Calculated properties

| Compound | Symmetry | Method | Result |
|---|---|---|---|
| rhombohedral Mn$_{3}$O$_{8}$Ti | #166 | HSE06 hybrid DFT | calculated E$_{g}$ 3.23 eV |
| triclinic C$_{16}$H$_{14}$ClNO$_{4}$ | #2 | r2SCAN+rVV10 | electron effective mass m$_{e}$* along the b direction 2.9 m0; m$_{e}$* at 24° from [111] 38 m0 |
| monoclinic PtSi$_{2}$Ti$_{2}$ | #12 | r2SCAN meta-GGA | D(E$_{F}$) with spin-orbit interaction 0.58 per eV per atom; cohesive energy including spin-orbit coupling 5.62 eV/atom |
| triclinic InSe$_{3}$ | #1 | r2SCAN+rVV10 | elastic constant C$_{24}$ 0.8 GPa; elastic constant C$_{25}$ -2.1 GPa; elastic constant C$_{26}$ 0.0 GPa; elastic constant C$_{34}$ -3.5 GPa; elastic constant C$_{35}$ 0.0 GPa; elastic constant C$_{36}$ -2.3 GPa |